Simulation summary

CHGNet 0.3.0 (machine-learned potential) gives Ca2ScVO6 (I4/m) a V/N of 11.8 Å³/atom.